## amorphous InZnO_x (In/Zn = 2/1), In atom (bonded to 6 O; 3.94 Å from the defect) at an O vacancy holding one H (charge +1; as H on metal; the missing O was bonded to 3 In and 1 Zn; nearest metals In at 2.1 Å, In at 2.2 Å, In at 2.5 Å, Zn at 2.7 Å and In at 3.6 Å)
DFT (r2SCAN) results
remark: such values missed their lab check, which had only other elements; a learned potential made the glass; includes a lasting rearrangement of the glass
quadrupole coupling C_Q of ¹¹⁵In: 179 MHz
field-gradient asymmetry η: 0.25

## ZrC (Fm-3m), hafnium diffusing by the vacancy mechanism, on Zr's site, paired with a vacancy of Zr, rich limits set by the pure elements or spontaneous vacancies, ignoring other compounds
DFT (r2SCAN) results
remark: this method missed its lab check; a lower resting form isn't counted; a lower path may be missing; diffusion in real samples may be far faster
activation energy of diffusion with equilibrium vacancies (Zr-rich): 12.35 eV
activation energy of diffusion with equilibrium vacancies (C-rich): 11.20 eV

## fluorinated wurtzite ZnO(10-10) slab, 11.9 F per nm², surface O atom (bonded to Zn, and to Mo of the adsorbate; 0.9 Å above the adsorbate-free surface's top heavy atom) beside intact adsorbed MoF6, coverage 0.75 per nm²
r²SCAN+rVV10 results
remark: the surface is metastable, as it has a lower form; partly dissociated, with a bond stretched by over 18%; at best metastable, as a reacted form is lower; a bond of the surface opens
bond length O-Zn: 2.12 Å
bond length O-Mo (to the adsorbate): 1.70 Å

## amorphous In-Ga-Zn oxide (In:Ga:Zn = 2:3:1), O atom (bonded to 1 In, 2 Ga and 1 Zn at 1.88 to 2.33 Å), defect-free, quenched sample 6
r²SCAN with semicore states results
remark: such values missed their lab check; a learned potential made the glass
quadrupole coupling C_Q of ¹⁷O: 4.04 MHz

## amorphous multicomponent oxide with In, Ga and Zn cations in a mole ratio of 3:1:1, O atom (bonded to 3 In and 1 Zn at 1.97 to 2.24 Å), defect-free, quenched sample 8
r²SCAN with semicore states results
remark: such values missed their lab check; a learned potential made the glass
quadrupole coupling C_Q of ¹⁷O: -1.60 MHz

## initially bare Ru(10-10), after adsorbing 1.1 F per nm², removal of one surface atom as Ru(g), 0.92 nm² cell
rev-vdW-DF2//r²SCAN+rVV10 results
remark: not checked against measurements; an upper bound; its electronic state is in doubt; r2SCAN+rVV10's magnetism here may be an artefact
removal energy (at the easiest site found, with any ligands taken from the surface): 8.19 eV

## gas-phase reaction Ru(CH2CHCH2)2(cod) + SiH4 → Ru(CH2CHCH2)(SiH3)(cod) + CH3CHCH2, cod: 1,5-cyclooctadiene
ωB97M-V//ωB97X-D3(BJ) results
remark: not checked against measurements; part of the path wasn't followed, so the barrier may be higher
activation enthalpy at 298 K (from separated reactants, singlet path): 72.7 kJ/mol

## α-cristobalite SiO2(101) with 4.9 single silanols per nm², loss peak (mostly the O-H stretch of weakly hydrogen-bonded OH bonded to Si; the higher in wavenumber of 2 such) in the infrared difference spectrum (after less before, reacting groups only, field normal to the surface, 20 cm-1 line width) of the step O-H* + Mo(NtBu)2(NMe2)2 → O-Mo(NtBu)2(NMe2)* + HNMe2, 1.6 nm² cell
r²SCAN+rVV10 results
remark: such values missed their lab check in r2SCAN+rVV10; the product may have lower forms
harmonic wavenumber: 3767 cm-1